Calculated properties

crystal, space group, case, theory, remark, result
initially clean SrO-ended tetragonal SrTiO3(001) slab in which 2.5 O nm⁻² have each been replaced by 2 F, -, "removal of one surface atom as TiF4(g), surface area of 1.21 nm² per cell", RPBE//r²SCAN+rVV10, not checked against measurements; an upper bound, "removal energy (at the easiest site found, with any ligands taken from the surface) 6.28 eV"
"In-Ga-Zn oxide (amorphous, 1:2:1 metal atomic ratio)", -, "O atom (bonded to 2 Ga and 2 Zn; 3.63 Å from the defect) at an O vacancy holding two H (charge 0; as two H on metals; the missing O was bonded to 2 In, 1 Ga and 1 Zn; nearest metals Zn at 2.1 Å, In at 2.2 Å, Ga at 2.3 Å, In at 2.4 Å and In at 3.3 Å)", r²SCAN, such values missed their lab check; a learned potential made the glass, quadrupole coupling C_Q of ¹⁷O 1.75 MHz; field-gradient asymmetry η 0.79
ordered Mg0.125Zn0.875Se, F-43m, "Bi_Mg defect, alloy with ordered site occupancies", HSE, "spin-orbit coupling matters here, and is left out; the host's gap may be too narrow", transition level above valence band (+1/0) 2.18 eV; transition level below conduction band (+1/0) 0.31 eV
"unpassivated θ-TaN(0001), Ta-terminated", -, "ordered monolayer of the thiol C6H6S (R-SH → RS* + ½ H2, R = phenyl)", r²SCAN+rVV10 on rev-vdW-DF2 geometries, "this kind of calculation missed its lab check; at one density or more, a ring has leant over, and binds through its carbons", "packing density with the lowest energy per molecule (out of 3.36, 3.84 and 4.48) 3.36 molecules/nm²"
monoclinic ZrO2, P21/c, "Co on Zr's site, charge +2, spin 5/2, about C1 symmetry, nucleus: O with 1 Co at 1.73 Å and 2 Zr at 2.26 Å, 1.73 Å from the atom with the most spin", PBEsol on HSE06 geometries, "a lower, rearranged state exists; the ground state is unsure; another electronic state than HSE06's", isotropic ¹⁷O hyperfine coupling a -5.13 MHz; axial ¹⁷O hyperfine coupling b (A∥ = a + 2b) -6.67 MHz; quadrupole coupling eQVzz/h of ¹⁷O -2.82 MHz; net spin on the atom (in its Voronoi cell) 0.434 electrons
ordered Mg0.5Zn0.5Se, P-4m2, "Pt_Mg defect, alloy with ordered site occupancies", HSE, -, emission width at 300 K (hole capture at charge -1) 0.50 eV
Ru(0001) (clean surface), -, "Si atom (bonded to C and 3 Cl) of intact adsorbed SiMeCl3, at a coverage of 0.99/nm²", RPBE ΔSCF on r²SCAN+rVV10 geometries, "its lab check passed, but had no case like this; at best metastable, as a reacted form is lower", "core-level Si 2p3/2 binding energy (from the Fermi level, calibrated to one measured line) 102.65 eV"
4H-SiC, P63mc, "As on Si's site next to a vacancy of Si, on the quasi-cubic site of Si and the quasi-cubic site of Si, net spin 2 μB at charge -1 and 1 μB at charge -2", r²SCAN, the spin is unsure; this method missed its lab check, transition level above valence band (-1/-2) 1.95 eV; transition level below conduction band (-1/-2) 0.65 eV
bare W(110), -, "one impact of a neutral 75 eV Ar atom, incident along the normal, on a line that passes 0.87 Å from W at the top and 0.84 Å from W 2.1 Å below the top, slab at 0 K", r²SCAN molecular dynamics, "one trajectory, not a mean", kinetic energy of the reflected Ar 25.17 eV; share of its energy that the reflected Ar keeps 33.6 %; exit angle of the reflected Ar (from the normal) 26 degrees; scattering angle of the reflected Ar (from its incident direction) 154 degrees
an N dangling bond (backed by two Si) near the interface of nitrided SiO2 on Si(110), -, "0.3 Å into the amorphous SiO2 from interface 2, total charge 0, reaction: N-H → bare N + H on a nearby anion", HSE, one path at one site in one model; not checked against measurements, forward barrier 2.33 eV
SF6 on bare hex-La2O3(0001), -, associative (non-dissociative) adsorption at 0.83 nm⁻², r²SCAN+rVV10, "at best metastable, as a reacted form is lower in r2SCAN+rVV10", net Bader charge on the adsorbate -0.04 e; vacuum level shift on adsorption -0.13 eV
"fluorinated monoclinic HfO2(001), with 7.6 bridging F per nm²", -, "C atom (bonded to H and 2 O) of intact adsorbed HCOOH, coverage 0.95 per nm²", HSE06 ΔSCF on r²SCAN+rVV10 geometries, "its lab check passed, but had no case like this; one of several forms of this termination; the surface is metastable, as it has a lower form; less sure, as electrons probably drifted into a level that the hole pulls down", "core-level C 1s binding energy (from the vacuum level of the adsorbate-free surface, calibrated to one measured line) 295.61 eV"
rock-salt magnesium oxide, -, "(Ti_Mg–V_O) defect complex, charge -1, spin 3/2, about C4v symmetry, nucleus: O with 5 Mg at 2.07 to 2.09 Å and 1 Ti at 2.36 Å, 2.36 Å from the atom with the most spin", r²SCAN on HSE06 geometries, -, quadrupole coupling eQVzz/h of ¹⁷O -0.14 MHz; net spin on the atom (in its Voronoi cell) 0.022 electrons
clean (0001)-oriented α-Al2O3 surface, -, "surface O atom (bonded to 2 Al, and to W of the adsorbate; 0.2 Å above the adsorbate-free surface's top heavy atom) beside reacted WOCl4 (split into Cl2OW (on Al and O) and 2 × Cl (on Al)), at a coverage of 0.73/nm²", r²SCAN on r²SCAN+rVV10 geometries, other products may be lower, "Bader charge of O (ground state) -1.50 e; Bader charge of O (with the core hole, counting its charge) -0.91 e"
amorphous In-Ga-Zn oxide (In:Ga:Zn = 5:1:3), -, "O vacancy with one H 2.4 Å away (charge 0; as H on metal; the missing O was bonded to 2 In, 1 Ga and 1 Zn; the metals nearest to the vacant site are In at 2.0 Å, In at 2.0 Å, In at 2.6 Å, In at 3.3 Å and Ga at 3.5 Å)", r²SCAN, not checked against measurements; a learned potential made the glass; the structure isn't a minimum in HSE06; it may ionize in a larger cell; this form is never the stable one in HSE06, "standard deviation of the whole ESR pattern from In, Ga and H hyperfine splittings 306.0 mT; standard deviation of the whole ESR pattern from In, Ga and H hyperfine splittings (without the nucleus that adds most) 99.6 mT; participation ratio of the spin (as a share of a cell of about 170 atoms) 0.077"
rhombohedral lanthanum aluminate, R-3c, "V_La defect, total magnetic moment 1 μB for q = -2 and 0 μB for q = -3", HSE, -, mass-weighted displacement ΔQ between the charge states (-2/-3) 4.41 amu^½ Å; largest displacement of an atom between the charge states (-2/-3) 0.21 Å
zinc-blende cadmium telluride, -, "Ag_Cd defect, total magnetic moment 1 μB for q = 0 and 0 μB for q = -1", r²SCAN, "depends on the cell's size; from an extrapolated curve; such barriers missed their lab check, and real ones can be far lower", classical capture barrier from the configuration-coordinate curves (hole capture at charge -1) 0.03 eV
180° DW on (10-10) in wurtzite-type AgI, -, "zigzag IDB*, -3% biaxial strain in the c-plane", r²SCAN, not checked against measurements; the functionals may have ended in unlike forms of the wall; a lower form on the path isn't counted, wall energy -19.1 mJ/m²
bimolecular gas-phase insertion step GeH2 + SiCl(CH3)3 → CH3GeH2SiCl(CH3)CH3, -, -, ωB97X-D3(BJ), -, reaction entropy at 298 K and 1 bar -138.7 J/(mol K); zero-point contribution to the reaction enthalpy 14.0 kJ/mol
the gas-phase dissociative electron attachment e⁻ + SbCl2(OSiMe3) → SbCl(OSiMe3) + Cl⁻, -, -, ωB97M-V//ωB97X-D3(BJ), not checked against measurements, thermochemical threshold energy at 0 K -0.06 eV
Cu(100) (clean surface), -, "Cl atom (bonded to 4 Cu of the surface) of the adsorbed product of the step WCl5 → WCl4* + Cl*, at a coverage of 0.99/nm²", r²SCAN ΔSCF on r²SCAN+rVV10 geometries, "its lab check passed, but had no case like this; may be in another magnetic state; the product may have lower forms", "core-level Cl 2p3/2 binding energy (from the Fermi level, calibrated to one measured line) 198.30 eV"
product complex of the gas-phase ligand exchange AlF3 + Al(N(CH3)2)3 → Al(N(CH3)2)F2 + Al(N(CH3)2)2F, -, calculated as a singlet, r²SCAN-D4//ωB97X-D3(BJ), not checked against measurements, enthalpy at 298 K relative to the separated reactants -299.8 kJ/mol
niobium arsenide (NbAs), I41md, "unsupported 1.13-nm-thick nanosheet with (112) faces, made, 10 atomic layers, unlike faces with the top one Nb-terminated, with 3.2 Cl atoms/nm² adsorbed in an ordered layer on the top face, in a competing spin state with moments of up to 0.48 μB that sum to 1.25 μB", RPBE on rescaled r²SCAN geometries, functionals differ widely on its moments, relative energy per 21-atom cell (above its spin state with moments of up to 0.46 μB that sum to 0.81 μB) 0.005 eV
CHNH* → HCN* + H* step on a θ-CuAl2(101) slab with mixed Al/Cu termination, -, -, harmonic transition-state theory on RPBE//rev-vdW-DF2, -, "log10 of the forward rate constant in s⁻¹ (200 °C) 0.4; log10 of the forward rate constant in s⁻¹ (300 °C) 2.6; log10 of the forward rate constant in s⁻¹ (400 °C) 4.2; log10 of the backward rate constant in s⁻¹ (300 °C, per site at unit coverages) 4.3"